DFT results

## m-Hf$_{0.5}$Zr$_{0.5}$O$_2$ (-111) slab in vacuum (P21/c, 6 cation layers), Hf and Zr alternating by plane, bare surfaces, substitutional Dy on Hf (2) and O vacancies (1) per 44 Å² cell, dopants in the middle of the film
r2SCAN+rVV10 results
remark: not checked against measurements
mean Dy ECoN: 6.4
mean Dy bond distance: 2.257 Å
mean Dy Bader charge: 2.10 e
Dy–Dy NN distance: 4.01 Å
minimum Dy–oxygen vacancy separation: 2.14 Å
mean change of the bond vectors well away from the dopants: 0.08 Å